Calculated properties

m-phase ZrO2 (P21/c) with a titanium content of 3.12% of all cations, stress-free, Zr31TiO64 SQS supercell, one configuration by HSE06 (remark: not checked against measurements) → calculated band gap (counting any defect levels) 4.7 eV
Sc,F-codoped monoclinic ZrO2 (P21/c) with Sc on 3.12% of cation sites and F on 1.56% of anion sites, stress-free, Zr31ScO63F SQS supercell, one configuration by r2SCAN+rVV10 (remark: not checked against measurements) → calculated band gap (counting any defect levels) 4.2 eV
AbbA CaB-stacked parallel CdBr2-on-InSe heterobilayer, site order bottom to top, uppercase = anion, coherently strained layers by optB86b-vdW (remark: not checked against measurements) → calculated band gap 1.5 eV
polar orthorhombic (Pca21) HfO2, εxx = εyy = 0% referred to the polar phase's (111) plane, this phase's own lowest-energy orientation by PBEsol (remark: not checked against measurements) → calculated band gap 4.4 eV
Ba-doped polar orthorhombic ZrO2 (Pca2₁) with Ba on 3.12% of cation sites and charge-compensating vacancies on 1.56% of O sites, in-plane lattice fixed to the polar phase's (111) plane at -2% biaxial strain, most stable orientation of this phase, one Zr31BaO63 special quasirandom structure by HSE06 on r2SCAN+rVV10 geometries (remark: not checked against measurements) → calculated band gap (counting any defect levels) 5.3 eV
nickel-doped HfO2, monoclinic P21/c polymorph, 3.12% cation-site substitution, 1.56% of O sites vacant as compensation, stress-free, Hf31NiO63 SQS supercell, one configuration by PBEsol (remark: not checked against measurements) → calculated band gap (counting any defect levels) 0.8 eV
Hf0.5Zr0.5O2 (polar orthorhombic, Pca2_1) co-doped with Gd on 6.25% and Ge on 3.12% of cation sites, with charge-compensating vacancies on 1.56% of the O sublattice, zero stress, single Zr15Hf14Gd2GeO63 SQS cell, homogeneous polarization switching with polar and spacer layers interchanged by HSE06 on r2SCAN+rVV10 geometries (remark: 4f levels left out) → calculated band gap (at the transition state) 5.2 eV
wurtzite AlN doped with 33.3% Lu on the cation sites, ε = +1% (biaxial), (0001) film, Al32Lu16N48 SQS supercell, collective wurtzite-to-wurtzite inversion via the layered-hexagonal geometry by HSE06 on r2SCAN+rVV10 geometries → calculated band gap (at the transition state) 2.5 eV
P42/nmc-phase ZrO2 with 12.5% Ta cation substitution compensated by vacancies on 3.12% of the cation sites, stress-free, Zr27Ta4O64 SQS supercell, one configuration by HSE06 (remark: not checked against measurements; the tetragonal cell is distorted, and is tetragonal only on average) → calculated band gap (counting any defect levels) 5.2 eV
zinc blende ZnO with Cd on 41.7% of the cation sites, stress-free, one quasi-random Zn28Cd20O48 cell by HSE06 on r2SCAN+rVV10 geometries (remark: this method missed its lab check) → calculated band gap (counting any defect levels) 1.6 eV
corundum Al2O3, relaxed to zero stress, R-3c symmetry by HSE06 on r2SCAN+rVV10 geometries (remark: not checked against measurements; the corundum cell's phonons weren't tested) → calculated band gap 8.2 eV
(Al + Ta)-doped rutile TiO2 (8-f.u. cell, Ti sites substituted with 1 Al and 1 Ta), lowest-energy configuration found, (101) film coherently strained to IrO2, space group P1 by DD-PBE0 on r2SCAN+rVV10 geometries (remark: not checked against measurements; for one orientation of the dopants) → calculated band gap 3.4 eV